We ran r2SCAN molecular dynamics on the recoil ejection of HfF from the surface of monoclinic HfO2(-111), initially bare, with O replaced by 2 F at 5.3 per nm² (outward-normal kick to HfF (3× Hf-O, 4× Hf-F surface bonds, Hf at −1.86 Å relative to the highest atom), 1.31 nm² cell area, 0 K, one trajectory, 20.54 eV recoil, fragment comprising the kicked atoms and ligands that remained bound to them, less any that dissociated) (remark: may be off, as the trajectory didn't conserve energy well) and found that its local magnetic moment of the ejected fragment (atomic spheres) at 113.55 fs is 0.00 Bohr magnetons, its local magnetic moment of the ejected fragment (atomic spheres) at 142.77 fs is 0.00 Bohr magnetons, its local magnetic moment of the ejected fragment (atomic spheres) at 171.8 fs is 0.00 Bohr magnetons, its local magnetic moment of the ejected fragment (atomic spheres) at 198.38 fs is 0.00 Bohr magnetons and its local magnetic moment of the ejected fragment (atomic spheres) at 234.59 fs is 0.00 Bohr magnetons.